Computed values

[hybrid DFT (HSE06)] P vacancy point defect near the junction of InP(001) and In0.5Ga0.5As lattice-coherent with it in the plane, d = 5.2 Å from interface 1 into InP, NN: 4 In (remark: one site in one model; one charge is only metastable; this method missed its lab check): trap energy E_T − E_V for the +1/-1 transition, with respect to the InP valence band = 1.05 eV, distance below the InP CBM of the Fermi level at which charge states +1 and -1 have equal formation energy = 0.27 eV
[a mean-field microkinetic model on rev-vdW-DF2 (worse than guessing on published processes)] thermal ALD of CoSi on Co/Si-terminated CoSi(100) from CoCp2, then Si2H6, doses: 10 Pa for 2 s then 100 Pa for 10 s, with 5 s purges (remark: this model missed its lab check; growth from the precursor alone may be false; the model has no sink for the precursor's carbon, so any that stays limits growth; no growth of CoSi, with solid C favoured; that may be false, as this functional puts deposition too far uphill; not yet steady): net Co deposition per ALD cycle at 300 °C = 0.00 atoms/nm², net Si deposition per ALD cycle at 300 °C = 0.0076 atoms/nm²
[DFT (r2SCAN)] Ge vacancy near the SiO2/Si0.5Ge0.5(001) interface (Si0.5Ge0.5 strained to Si), interface 2, 6.2 Å into the Si0.5Ge0.5, site coordinated by 2 Ge and 2 Si, Fermi level at the valence-band maximum of Si0.5Ge0.5, relative to Ge (remark: one site in one model; not checked against measurements): formation energy, charge state 0 = 3.18 eV
[r2SCAN+rVV10] a free-standing (100) film of 6 cation layers cut from polar orthorhombic (Pca21) Hf0.5Zr0.5O2, polar axis c, Hf and Zr in alternate planes, 1×2 cell, bare, doped with 2 Nd for Hf and 1 O vacancy per 51 Å² cell, dopants in the second cation layer at the face with the lower vacuum level before doping (remark: not checked against measurements; the doped film is only metastable): neodymium dissolution energy (hexagonal Nd2O3 in, monoclinic HfO2 out) = 0.698 eV per Nd, doping-induced shift in the vacuum-level offset (high-E_vac side minus low-E_vac side, as assigned before doping) = 0.84 eV
[transition-state theory on RPBE with PBEsol's prefactor] single Sb adatom at a type-A step edge (square microfacet) of Hf(0001) (remark: the same calculation in r2SCAN+rVV10 missed its lab check on barriers; the slab's magnetism may be an artefact): edge-diffusion jump rate per path along the base of the step at 25 °C = 1e+07 s⁻¹, edge-diffusion jump rate per path along the base of the step at 100 °C = 1.2e+08 s⁻¹, edge-diffusion jump rate per path along the base of the step at 250 °C = 1.8e+09 s⁻¹, edge-diffusion jump rate per path along the base of the step at 400 °C = 8.4e+09 s⁻¹
[r2SCAN ΔSCF] amorphous SiO2 sandwiched between TiN(001) electrodes with 1.7 additional O atoms/nm², Si atom (bonded to 3 O at 1.62 to 1.68 Å and 1 Si at 2.46 Å; 1.4 Å from the defect's centre; 3.5 Å into the amorphous SiO2 from the electrode's outer plane) at an O vacancy (3.9 Å into the amorphous SiO2 from the electrode's outer plane) in a stack (remark: atoms' shifts narrowly missed their lab check; one small model of the interface; the oxide's binding energies are probably too high): Si 2p BE (vs. E_F, calibrated to one measured line) = 102.50 eV
[DFT (r2SCAN)] carbon (C) (Fd-3m, No. 227), pair made of beryllium on a lattice site and the hydrogen interstitial, charge 0, Cs symmetry, local vibrational mode: the 3rd highest of 3 (remark: may depend on the cell's size and k-points): ω_harm = 1373 cm-1
[hybrid DFT (HSE06)] β-Si3N4 (P63/m), B on Si's site next to Ti on Si's site, charge 0, spin 1/2, about Cs symmetry, nucleus: Si with 4 N at 1.73 to 1.76 Å, 3.21 Å from the atom with the most spin, mean of 2 alike (remark: the isotropic part lacks core polarization): weakest principal silicon-29 hyperfine coupling = 3.75 MHz, ²⁹Si hyperfine parameter A_2 (principal values ordered by magnitude) = 5.35 MHz, ²⁹Si principal hyperfine coupling constant of largest magnitude = 5.51 MHz